Relaxed structures from a DFT study of the reaction O-AlEt2* + H2O2 → O-AlEt(OEt)* + H2O (oxidant's insertion; following O-H* + AlEt3 → O-AlEt2* + C2H6; the grafted Al is bonded to one O and one OH of the surface) on hydroxylated α-Al2O3(0001), with 15.3 bridging OH per nm²

They can include metastable forms and reference structures, such as a clean host or a free molecule. Learned potentials proposed many of the starting structures, and made any amorphous part.

A slab (Al50C4H30O85), relaxed in r2SCAN+rVV10 with the first 35 atoms held:
169
Lattice="12.5758 0 0 -6.2879 10.891 0 0 0 25" pbc="T T F"
Al 0.001 0 6
Al 8.085 1.556 6
Al 3.594 3.112 6
Al -0.897 4.668 6
Al 7.187 6.224 6
Al 2.696 7.78 6
Al -1.796 9.335 6
O 11.002 0.59 6.137
O 1.299 1.069 6.137
O 3.871 1.453 6.137
O 6.511 2.146 6.137
O 9.383 2.625 6.137
O -0.621 3.009 6.137
O 2.019 3.702 6.137
O 4.892 4.181 6.137
O 7.464 4.565 6.137
O -2.472 5.258 6.137
O 0.401 5.737 6.137
O 2.972 6.121 6.137
O 5.612 6.814 6.137
O -4.091 7.293 6.137
O -1.519 7.677 6.137
O 1.121 8.369 6.137
O 3.994 8.848 6.137
O 6.565 9.233 6.137
O -3.37 9.925 6.137
O -0.498 10.404 6.137
O 2.074 10.788 6.137
Al 5.39 1.038 7.002
Al 0.899 2.594 7.002
Al 8.984 4.149 7.002
Al 4.492 5.705 7.002
Al 0.001 7.261 7.002
Al -4.49 8.817 7.002
Al 3.594 10.373 7.002
Al 2.695 0.519 7.283
Al 10.78 2.073 7.28
Al 6.29 3.631 7.281
Al 1.797 5.189 7.281
Al -2.695 6.743 7.278
Al 5.39 8.299 7.282
Al 0.9 9.854 7.28
O 4.275 0.068 8.283
O 6.788 0.557 8.277
O 9.598 0.931 8.278
O -0.213 1.621 8.277
O 2.298 2.122 8.288
O 5.108 2.491 8.285
O 7.868 3.175 8.281
O 10.378 3.669 8.271
O 0.62 4.046 8.284
O 3.38 4.729 8.284
O 5.889 5.222 8.282
O 8.697 5.599 8.277
O -1.119 6.29 8.272
O 1.4 6.783 8.277
O 4.207 7.153 8.28
O 6.971 7.845 8.279
O -3.093 8.34 8.276
O -0.285 8.713 8.279
O 2.477 9.399 8.279
O 4.993 9.894 8.276
O -4.773 10.27 8.279
Al -0.908 4.665 9.141
Al 7.189 6.223 9.149
Al 0.002 0.001 9.151
Al 8.088 1.549 9.151
Al 3.6 3.111 9.155
Al 2.697 7.78 9.161
Al -1.799 9.335 9.154
Al 5.39 1.031 9.613
Al 0.898 2.599 9.618
Al 8.977 4.145 9.611
Al 4.494 5.706 9.611
Al -0.011 7.274 9.6
Al -4.492 8.817 9.612
Al 3.593 10.367 9.613
O -0.635 3.228 10.44
O 0.188 5.643 10.438
O 8.361 0.113 10.462
O 11.19 0.476 10.463
O 1.119 0.971 10.47
O 3.867 1.677 10.465
O 6.699 2.026 10.464
O 9.195 2.514 10.464
O 2.222 3.614 10.501
O 4.701 4.082 10.499
O 7.46 4.785 10.466
O -2.295 5.14 10.462
O 2.972 6.32 10.464
O 5.804 6.7 10.459
O 8.302 7.185 10.463
O -1.526 7.9 10.458
O 1.306 8.237 10.473
O 3.802 8.735 10.457
O 6.568 9.461 10.459
O -3.184 9.811 10.469
O -0.68 10.293 10.469
Al 1.728 5.225 11.329
Al 2.7 0.508 11.394
Al 10.78 2.068 11.385
Al 6.306 3.616 11.38
Al -2.689 6.734 11.387
Al 5.392 8.307 11.375
Al 0.91 9.838 11.388
Al 12.559 0.026 11.726
Al 8.067 1.563 11.725
Al 3.581 3.107 11.734
Al -0.924 4.672 11.715
Al 7.166 6.251 11.718
Al -1.809 9.344 11.727
Al 2.664 7.756 11.755
O 5.139 2.627 12.548
O 0.637 4.194 12.495
O 4.257 7.34 12.529
O 6.944 0.43 12.612
H 4.831 0.586 12.648
O 9.609 1.094 12.564
O -0.419 1.551 12.621
O 2.455 2 12.616
H 0.321 2.183 12.626
O 7.664 3.093 12.625
O -2.048 3.549 12.604
H 8.423 3.702 12.65
O 6.028 5.11 12.61
O 8.7 5.762 12.566
O -1.319 6.194 12.613
O 6.77 7.77 12.62
O -2.937 8.215 12.61
H 7.527 8.379 12.649
O -0.263 8.854 12.56
O 2.274 9.303 12.623
O 5.14 9.79 12.601
H 3.04 9.901 12.643
O -4.764 10.437 12.569
O -2.214 10.867 12.627
H 4.243 5.076 12.701
O 1.695 6.555 12.683
H -0.562 6.799 12.672
O 3.37 4.622 12.834
H 7.337 0.137 13.439
H -1.671 3.287 13.447
H 6.412 4.83 13.446
H 4.452 7.525 13.448
H -2.553 7.933 13.443
H 5.498 9.498 13.443
H 9.788 1.327 13.474
H 2.806 1.724 13.466
H 5.342 2.795 13.468
H 0.703 4.339 13.469
H 8.875 6.009 13.473
H -0.075 9.064 13.474
H -4.595 10.668 13.482
Al 2.489 5.747 14.035
O 1.249 4.858 14.9
H 4.76 6.567 15.048
H 3.282 8.688 14.998
H 1.267 2.195 15.186
C 3.707 6.563 15.367
H 2.889 2.803 15.573
C 3.298 7.974 15.828
C 1.854 2.746 15.925
C 1.284 4.144 16.107
H 3.705 5.901 16.243
H 2.285 7.971 16.242
H 0.262 4.073 16.5
H 3.959 8.377 16.602
H 1.843 2.191 16.866
H 1.874 4.687 16.858

A slab (Al50C4H30O85), relaxed in r2SCAN+rVV10 with the first 35 atoms held:
169
Lattice="12.5758 0 0 -6.2879 10.891 0 0 0 25" pbc="T T F"
Al 0.001 0 6
Al 8.085 1.556 6
Al 3.594 3.112 6
Al -0.897 4.668 6
Al 7.187 6.224 6
Al 2.696 7.78 6
Al -1.796 9.335 6
O 11.002 0.59 6.137
O 1.299 1.069 6.137
O 3.871 1.453 6.137
O 6.511 2.146 6.137
O 9.383 2.625 6.137
O -0.621 3.009 6.137
O 2.019 3.702 6.137
O 4.892 4.181 6.137
O 7.464 4.565 6.137
O -2.472 5.258 6.137
O 0.401 5.737 6.137
O 2.972 6.121 6.137
O 5.612 6.814 6.137
O -4.091 7.293 6.137
O -1.519 7.677 6.137
O 1.121 8.369 6.137
O 3.994 8.848 6.137
O 6.565 9.233 6.137
O -3.37 9.925 6.137
O -0.498 10.404 6.137
O 2.074 10.788 6.137
Al 5.39 1.038 7.002
Al 0.899 2.594 7.002
Al 8.984 4.149 7.002
Al 4.492 5.705 7.002
Al 0.001 7.261 7.002
Al -4.49 8.817 7.002
Al 3.594 10.373 7.002
Al 2.694 0.519 7.283
Al 10.781 2.073 7.28
Al 6.289 3.632 7.281
Al 1.799 5.188 7.281
Al -2.695 6.742 7.278
Al 5.39 8.299 7.282
Al 0.9 9.853 7.28
O 4.276 0.066 8.283
O 6.787 0.558 8.28
O 9.596 0.931 8.279
O -0.211 1.619 8.277
O 2.302 2.119 8.288
O 5.107 2.49 8.286
O 7.867 3.176 8.28
O 10.379 3.669 8.269
O 0.622 4.045 8.282
O 3.38 4.732 8.282
O 5.89 5.224 8.28
O 8.699 5.6 8.277
O -1.117 6.288 8.273
O 1.401 6.785 8.277
O 4.207 7.156 8.28
O 6.972 7.845 8.279
O -3.093 8.338 8.276
O -0.286 8.713 8.28
O 2.475 9.402 8.282
O 4.992 9.894 8.277
O -4.773 10.269 8.279
Al 8.086 1.555 9.146
Al -0.902 4.661 9.14
Al -1.801 9.333 9.149
Al 0.002 0 9.151
Al 3.6 3.116 9.16
Al 7.188 6.223 9.153
Al 2.698 7.781 9.164
Al 5.39 1.034 9.61
Al 0.907 2.596 9.62
Al 8.98 4.149 9.608
Al 4.493 5.71 9.612
Al -0.007 7.266 9.6
Al -4.495 8.814 9.611
Al 3.59 10.369 9.614
O -0.63 3.224 10.436
O 0.201 5.637 10.44
O 8.352 0.122 10.471
O 11.188 0.477 10.463
O 1.122 0.967 10.473
O 3.874 1.661 10.474
O 6.694 2.035 10.47
O 9.202 2.514 10.454
O 2.234 3.601 10.494
O 4.701 4.083 10.49
O 7.464 4.794 10.459
O -2.287 5.135 10.461
O 2.972 6.329 10.464
O 5.803 6.707 10.458
O 8.304 7.185 10.465
O -1.527 7.89 10.456
O 1.301 8.243 10.472
O 3.795 8.742 10.462
O 6.565 9.461 10.459
O -3.187 9.804 10.47
O -0.688 10.294 10.474
Al 1.754 5.214 11.338
Al 2.701 0.503 11.402
Al 10.787 2.068 11.383
Al 6.306 3.649 11.388
Al -2.69 6.716 11.387
Al 5.386 8.31 11.379
Al 0.898 9.844 11.374
Al 12.559 0.024 11.726
Al 8.08 1.588 11.71
Al 3.612 3.085 11.741
Al -0.905 4.664 11.711
Al 7.169 6.261 11.727
Al -1.827 9.307 11.718
Al 2.651 7.77 11.763
O 0.652 4.182 12.486
O 4.245 7.356 12.535
O -0.265 8.87 12.55
O 6.887 0.497 12.619
O 9.599 1.095 12.568
O -0.419 1.547 12.618
O 2.481 1.99 12.624
H 0.319 2.181 12.636
O 5.162 2.759 12.621
O 7.686 3.114 12.601
O -2.038 3.548 12.597
H 8.439 3.728 12.635
H 4.233 5.093 12.641
O 6.014 5.142 12.589
O 8.704 5.752 12.564
O -1.305 6.187 12.614
H -0.538 6.784 12.647
O 6.768 7.781 12.621
O -2.943 8.186 12.609
O 2.247 9.335 12.618
O 5.135 9.796 12.598
H 3.015 9.931 12.641
O -4.765 10.434 12.572
H 4.888 0.404 12.679
O 1.684 6.568 12.692
H 7.517 8.399 12.652
O -2.232 10.811 12.651
O 3.352 4.648 12.769
H 5.598 1.941 12.877
H -1.674 3.291 13.448
H 6.286 4.777 13.435
H -2.567 7.912 13.448
H 5.48 9.508 13.447
H 7.263 0.201 13.453
H 9.773 1.349 13.474
H 2.813 1.762 13.495
H 0.755 4.283 13.464
H 8.863 5.986 13.478
H 4.45 7.52 13.455
H -0.046 8.99 13.473
H -4.606 10.682 13.483
Al 2.507 5.734 14.022
O 1.409 4.659 14.879
H 3.393 8.748 14.887
H -1.25 5.036 14.991
H 4.724 6.533 15.108
C 3.659 6.616 15.372
H -0.811 3.444 15.656
C 3.339 8.073 15.747
C -0.791 4.523 15.84
C 0.644 4.985 16.016
H 2.319 8.166 16.132
H 0.654 6.071 16.207
H 3.565 5.997 16.274
H 4.007 8.466 16.52
H -1.384 4.725 16.735
H 1.084 4.508 16.903
